When one HF molecule on free-standing graphene with a four-atom hole (one C and its three neighbours) is calculated with transition-state theory on rev-vdW-DF2 on r2SCAN+rVV10 geometries (remark: not checked against measurements; assumes that the spin changes freely; rough, by a factor of ten or more; no tunnelling), the log10 of the rate of crossing the barrier through the sheet in s⁻¹ (per opening, from the gas at 1 bar, 25 °C) is -32.0 and the log10 of the rate of crossing the barrier through the sheet in s⁻¹ (per opening, from the gas at 1 bar, 400 °C) is -11.4.